| Formula | System | Method | Remark | Oxygen-17 quadrupolar coupling C_Q [MHz] |
|---|---|---|---|---|
| low-density non-crystalline InGaZnO4 (mass density 5.53 g/cm³) | O atom (bonded to 1 In, 1 Ga and 1 Zn; 3.16 Å from the defect) at interstitial H (charge -1; as H on metal; nearest metals Zn at 1.7 Å, In at 1.9 Å, Ga at 3.1 Å, Ga at 3.4 Å and Zn at 3.4 Å) | HSE06 on r2SCAN geometries | such values missed their lab check; a learned potential made the glass; usually not the lowest form at this charge | 5.34 |